Calculated properties

At the CCSD(T)//ωB97X-D3(BJ) level, the gas-phase dissociative ionization e⁻ + RhMeCl2 → RhMeCl⁺ + Cl + 2 e⁻ (remark: not checked against measurements; a ground state's spin is unsure) shows a thermochemical threshold energy at 0 K of 11.73 eV.
According to HISS, C on O's site in beta-Ga2O3 in C2/m (on the O site with 3 Ga neighbours at a mean 1.91 Å, net spin 1 μB at charge +3 and 0 μB at charge +2, in a metastable form at charge +3) (remark: it has rearranged away from the named sites; one charge is never the lowest (negative U); the host also self-traps holes; such barriers missed their lab check, and real ones can be far lower) has a classical capture barrier from the configuration-coordinate curves (hole capture at charge +2) of 0.14 eV and a Marcus capture barrier (hole capture at charge +2) of 0.08 eV.
At the rev-vdW-DF2 level, CH2/γ-TiAl(110) (Al-terminated) shows a shortest bond from adsorbate C to surface Al of 2.17 Å, a shortest bond from adsorbate C to surface Ti of 2.27 Å, a shortest bond from adsorbate H to surface Ti of 2.05 Å and a longest C-H bond length within the adsorbate of 1.14 Å.
According to r²SCAN+rVV10//rev-vdW-DF2, the reaction Al(CH3CH(CH2)CH3)I2* → Al(CH3CH(CH2)CH3)I* + I* on Al-terminated Al3Ta(110) (remark: this method puts whole depositions too far uphill) has a reaction energy (each species adsorbed separately) of 0.28 eV.
According to LAK, the O site occupied by N in a stack of amorphous SiO2 between two TiN(001) contacts with an extra 1.7 O per nm² (in a-SiO2, 9.7 Å from the outermost atomic plane of the electrode at interface 1, coordinated by 2 Si, 8.6×10¹³ cm⁻²) (remark: one site in one model; a lone defect's would differ; not checked against measurements) has a formation energy at the electrode's Fermi level (against N2 molecules and O2 molecules) of 4.55 eV.
At the r²SCAN+rVV10 level, a free-standing (-111) slab of monoclinic (P21/c) ZrO2 with 5 cation layers (2 Cl in place of one O, substitution density 1 per 44 Å² on each surface) (remark: not checked against measurements) shows a change from the bulk in the spacing between cation layers 1 and 2 (counted from the surface, mean of both faces) of -0.6 % and a change from the bulk in the spacing between cation layers 2 and 3 (counted from the surface, mean of both faces) of 0.3 %.
According to DFT (LDA), polar orthorhombic (Pca21) Hf0.5Zr0.5O2 with Se on 3.12% of the anion sites (σ = 0, single SQS configuration, Hf16Zr16O62Se2) (remark: not checked against measurements) has a mean optical permittivity of 5.71.
According to B2GP-PLYP-D3(BJ)//ωB97X-D3(BJ), the gas-phase dissociative ionization e⁻ + V(O)Me3 → VMe3⁺ (rearranged) + O + 2 e⁻ (remark: not checked against measurements) has a thermochemical threshold energy at 0 K of 13.82 eV.
According to ωB97M-V/C-PCM//B3LYP-D4, Si-N hydrolysis in SiF3-NHSiH3 (SiN cluster model, aqueous, ethylenediamine-assisted) (associative attack at 1 molar etchant, with 3 more water molecules included explicitly) (remark: this method missed its lab check; no saddle was found, so a constrained structure stands in for it; in ωB97M-V/SMD it lies below a neighboring minimum, so is no barrier from that side) has a Gibbs energy of the first transition state relative to the separated reactants (Si-O forms, 25 °C) of 22.3 kJ/mol.
At the DD-RSH-CAM level, the point defect F_i in Hf1 O2 in #29 (remark: a lower state may be missing; this method missed its lab check) shows a highest stable charge of 1 e and a lowest stable charge of -1 e.
At the rev-vdW-DF2 level, the reaction Mo(NH2)Br2* → Mo(HBr)(NH)Br* on Mo/N-terminated β-Mo2N(001) (remark: this method missed its lab check; only an estimate, as no saddle converged) shows an activation barrier from the adsorbed reactant of 2.12 eV.
At the optB88-vdW//rev-vdW-DF2 level, the reaction SiCl2OC(CH3)(CHC(CH3)(O))* → acac* + SiCl2* on Si-terminated CoSi2(111) (acac: acetylacetonate) (remark: not checked against measurements) shows a reaction energy (each species adsorbed separately) of 0.42 eV.
According to ωB97M-V//ωB97X-D3(BJ), gaseous As(NH2)2⁻ (anion of: diamidoarsenic) has a ground-state spin multiplicity of 1.
At the r²SCAN+rVV10 level, a free-standing (101) film of 8 cation layers cut from polar orthorhombic (Pca21) Hf0.5Zr0.5O2 (polar axis c, Hf and Zr in alternate planes, with 1 × (O replaced by 2 F) on each face per 37 Å² cell) (remark: the same calculation in HSE06 missed its lab check; it may have no barrier to the lower form; only metastable; the k-mesh can miss a band edge) shows an ionisation energy (from the bulk band edge, polarization's positive face) of 7.50 eV and an ionisation energy (from the bulk band edge, polarization's negative face) of 9.36 eV.
At the DFT-r2SCAN level, Cl migration by the interstitial mechanism in Rh in Fm-3m (at the highest saddle for diffusion in three dimensions, Cl next to 7 Rh) shows a vibrational energy ħω of Cl in the fixed host (lower of two modes across the path) of 61 meV and a vibrational energy ħω of Cl in the fixed host (higher of two modes across the path) of 61 meV.
At the DFT-r2SCAN level, a Ga atom (neighbours O at 1.81, 1.85 and 1.85 Å; H at 1.64 Å; nearest metal Ga at 3.06 Å; 1.64 Å from the defect) at an O vacancy holding two H (charge 0; as two H on metals; the missing O was bonded to 2 Ga and 1 Zn; nearest metals Ga at 1.7 Å, Zn at 2.0 Å, Ga at 2.0 Å, Ga at 3.1 Å and In at 3.4 Å) in amorphous In-Ga-Zn-O (In:Ga:Zn = 1:3:2) (remark: not checked against measurements; a learned potential made the glass; with the core hole its sign may differ) shows an initial-state Ga 1s binding-energy shift (relative to its element's mean in the defect-free film) of 0.25 eV and an initial-state Ga 1s binding-energy shift (relative to the same atom without the defect) of 0.46 eV.
At the r²SCAN+rVV10//rev-vdW-DF2 level, the reaction CH3O* → CH3* + O* on Si-terminated ZrSi2(021) (axes c < a < b) (remark: the same calculation in rev-vdW-DF2 missed its lab check) shows an activation barrier from the adsorbed reactant of 1.79 eV.
According to DFT-HSE06, the B_Al-V_Al complex in wurtzite AlN (charge -2, spin 1/2, about C1 symmetry, nucleus: N with 1 B at 1.68 Å and 3 Al at 1.92 to 1.94 Å, 2.5 Å from the atom with the most spin) has an isotropic ¹⁴N hyperfine coupling a of 16.8 MHz, an axial ¹⁴N hyperfine coupling b (A∥ = a + 2b) of 4.03 MHz, a quadrupole coupling eQVzz/h of ¹⁴N of 1.49 MHz, a field-gradient asymmetry η of 0.16, a net spin on the atom (in its Voronoi cell) of 0.074 electrons and a net s spin on the atom (in its PAW sphere) of 0.007 electrons.
At the HSE06 on r²SCAN geometries level, Cu replacing Zn at the coherent twin interface with (111) twin plane in Te1 Zn1 in #216 (ortho-twin, in the -1 charge state) (remark: not checked against measurements) shows a segregation energy (on the site nearest the fault plane, negative if bound, from the side of the polar fault on which the guest's energy is lower) of 0.015 eV and a segregation energy (on the lowest site near the fault, negative if bound, from the side of the polar fault on which the guest's energy is lower) of 0.008 eV.
At the rev-vdW-DF2 level, Ti(CH3CH(CH3)O)3(CH3C(CH3)O) adsorbed on N/Ti-terminated TiN(100) (remark: this method missed its lab check) shows a formation energy (against Ti(s), CH4(g), H2O(g) and H2(g)) of 1.43 eV.
At the HSE06 on r²SCAN+rVV10 geometries level, polar orthorhombic (Pca21) ZrO2 with Sc on 6.25% of the cation sites and compensating vacancies on 1.56% of the O sites ((001) film at +2% biaxial strain, one quasi-random Zr30Sc2O63 cell, uniform polarization reversal with oxygen crossing the cation planes, through Pbcm) shows a calculated band gap (at the transition state) of 4.57 eV.
At the DFT-PBEsol level, perovskite SrTiO3 with 1 In for Ti and 1 interstitial H in 8 formula units (lowest arrangement found, stress-free, space group P1) (remark: not checked against measurements) shows a calculated band gap of 2.05 eV.
According to HISS, O vacancy with 2 added H atoms near the amorphous SiO2/amorphous InGaZnO4 interface (3.3 Å into the a-InGaZnO4 from interface 1) (remark: one site in one model; the glass itself may hold the carrier; the passivant doesn't stay bonded at the defect; includes a wider rearrangement of the stack; an unsure charge correction; the same calculation in HSE06 missed its lab check) has a transition level above valence band of amorphous InGaZnO4 (+4/+2) of 3.35 eV.
According to LAK on r²SCAN geometries, an O atom (bonded to 1 In and 3 Zn at 1.94 to 2.17 Å) (the higher in coupling of 2 such) in amorphous In-Zn oxide (In:Zn = 1:5) (defect-free, quenched sample 1) (remark: such values missed their lab check; a learned potential made the glass) has a quadrupole coupling C_Q of ¹⁷O of 2.60 MHz.
According to r²SCAN+rVV10, the reaction MoO2Cl2 → MoO2Cl* + Cl* at a full inhibitor layer of hexafluoroacetylacetone (enol) (bound by Hhfac → C5HO2F6* + ½ H2; 2.6 per nm²) on pristine Mo(110) (supercell area of 1.54 nm²) (remark: not checked against measurements; the top may be a constrained point on the way into the layer) has a transition-state energy (relative to the separated reactants) of 1.30 eV.
At the DFT-r2SCAN level, Si2 W1 in #139 (C11b-type structure, isotropic in-plane tensile strain in (110), perpendicular lattice spacing optimized) shows a distance between the Si-Si neighbours that the load stretches most (at 0% biaxial strain) of 2.628 Å, a distance between the Si-Si neighbours that the load stretches most (at 0.8% biaxial strain) of 2.651 Å, a distance between the Si-Si neighbours that the load stretches most (at 2% biaxial strain) of 2.686 Å, a distance between the Si-Si neighbours that the load stretches most (at 4% biaxial strain) of 2.746 Å, a distance between the Si-Si neighbours that the load stretches most (at 6% biaxial strain) of 2.808 Å and a distance between the Si-Si neighbours that the load stretches most (at 8% biaxial strain) of 2.870 Å.
According to r²SCAN-D4//ωB97X-D3(BJ), the gas-phase dissociative ionization e⁻ + AsH2(OMe) → AsH(OMe)⁺ + H + 2 e⁻ (remark: not checked against measurements) has a thermochemical threshold energy at 0 K of 10.92 eV.
At the HSE06 on r²SCAN geometries level, an O atom (bonded to 2 In and 1 Zn at 1.94 to 2.10 Å) in InGaZnO4 (amorphous, low density, 4.75 g/cm³) (non-defective cell, melt-quench realization 7) (remark: such values missed their lab check; a learned potential made the glass) shows a quadrupole coupling C_Q of ¹⁷O of 4.40 MHz.
At the ωB97M-V//ωB97X-D3(BJ) level, gaseous PCl2(NEt2) (name: dichloro(diethylamino)phosphine) (remark: not checked against measurements) shows a vertical ionization energy of 9.09 eV, an adiabatic electron affinity of 0.78 eV and an anion vertical detachment energy of 3.11 eV.
At the r²SCAN+rVV10 level, N2H4 adsorbed on Si(100)-(2×1) with one OH and one H per dimer, all OH on the same side of the row (intact molecule, surface coverage 0.85 nm^-2) shows a shortest hydrogen bond (O-H···N, from the surface's H to the acceptor) of 1.75 Å, a largest change in N-H bond length on adsorption of 0.004 Å and a largest change in N-N bond length on adsorption of 0.000 Å.
According to LC-ωPBE-D3(BJ)/SMD//B3LYP-D4, the transformation of NH2OH plus Si(OH)4 into Si(OH)3(ONH2) plus H2O under aqueous conditions (in pure water, 1 M undissociated molecules, continuum solvation only) (remark: checked against only a few measurements) has a Gibbs energy of reaction at 25 °C of 15.7 kJ/mol.
According to DFT-r2SCAN, interstitial F at the coincidence interface of C54 TiSi2(001) with Ta-terminated WC-type TaN(0001) (most stable site, one solute atom per 1.38 nm², matched at 7:19 surface cells, rotated by 4.2°, TaN strained by -1.2% and -1.8%, with a the shortest axis and c the longest) (remark: an idealized interface, with no sites tried inside the TaN; the host has moments that may be an artifact) has a shortest F-Ti distance from the solute of 1.97 Å, a shortest F-Ta distance from the solute of 2.08 Å, a shortest F-Si distance from the solute of 2.61 Å, a Bader charge of the F solute of -0.81 e and a Voronoi volume of the F solute of 14.7 Å³.